Calculated properties

crystal, space group, system, method, remark, result
Fe3 In2, R-3m, -0.5% biaxial strain parallel to (0001), PET-OMat-S (machine-learned potential), -, "energy relative to the unstrained cell 0.549 meV/atom; mean in-plane stress, positive in tension -1.115 GPa"
Co4 Ge1 Si3, R3, -1.5% biaxial strain parallel to (0001), GGA-PBE, -, "energy relative to the unstrained cell 6.321 meV/atom; mean in-plane stress, positive in tension -5.955 GPa"
antiferroelectric orthorhombic lead hafnate, -, -1% strain applied along the [010] axis, GGA-PBE, -, "energy relative to the unstrained cell 1.005 meV/atom; uniaxial stress, positive in tension -2.095 GPa"
B6 Co1 Fe2 Ni3, Amm2, -1.5% biaxial strain parallel to (010), SevenNet-l3i5 (machine-learned potential), -, "energy relative to the unstrained cell 4.060 meV/atom; mean in-plane stress, positive in tension -5.533 GPa"
GeSi4, R-3m, -0.75% uniaxial strain along [1-100], Tersoff (force field), -, "energy relative to the unstrained cell 0.496 meV/atom; uniaxial stress, positive in tension -1.043 GPa"
SnSiO4, Cmmm, -0.5% uniaxial strain along [100], r²SCAN, -, "energy relative to the unstrained cell 0.394 meV/atom; uniaxial stress, positive in tension -2.213 GPa"
Zn2SiGeP4, Pc, +3.6% biaxial strain in the (010) plane, PET-OMat-S+D3(BJ) (machine-learned potential), -, "energy relative to the unstrained cell 26.74 meV/atom; mean in-plane stress, positive in tension 5.854 GPa"
Sb4 Se3 Te3, Pmn2_1, +0.5% biaxial strain parallel to (010), PET-MAD-S 1.6+D3(BJ) (machine-learned potential), -, "energy relative to the unstrained cell 0.204 meV/atom; mean in-plane stress, positive in tension 0.231 GPa"
Cd1 O4 Zn3, P3m1, "ε = +4.5% along [0001], all other strain components zero", GGA-PBEsol, -, "energy relative to the unstrained cell 17.02 meV/atom; uniaxial stress, positive in tension 9.412 GPa"
Cd3 Hg1 S6 Zn2, Cm, +1.2% strain applied along the [100] axis, Stillinger-Weber (force field), -, "energy relative to the unstrained cell 0.812 meV/atom; uniaxial stress, positive in tension 0.973 GPa"
Al1 N3 Sc2, I4/mmm, "biaxially strained by +2.4% in the (110) plane, cell otherwise fixed", LDA, -, "energy relative to the unstrained cell 18.53 meV/atom; mean in-plane stress, positive in tension 11.75 GPa"
Ga1 N2 Sc1, P4/mmm, +0.5% biaxial strain parallel to (100), PET-OMAD-S (machine-learned potential), -, "energy relative to the unstrained cell 0.795 meV/atom; mean in-plane stress, positive in tension 2.498 GPa"
2H-zinc selenide, -, +1% biaxial strain parallel to (0001), r²SCAN, doubtful: it includes the strain energy of another functional's geometry, energy relative to the unstrained cell -0.582 meV/atom
GST124, R-3m, +1% strain applied along the [1-100] axis, GGA-PBEsol, -, "energy relative to the unstrained cell 0.271 meV/atom; uniaxial stress, positive in tension 0.276 GPa"
rutile MgF2, P42/mnm, +1.5% biaxial strain in the (001) plane, LDA, -, "energy relative to the unstrained cell 2.287 meV/atom; mean in-plane stress, positive in tension 2.969 GPa"
tetragonal zirconia, -, "biaxially strained by -1.5% in the (001) plane, cell otherwise fixed", rev-vdW-DF2, -, "energy relative to the unstrained cell 10.00 meV/atom; mean in-plane stress, positive in tension -9.309 GPa"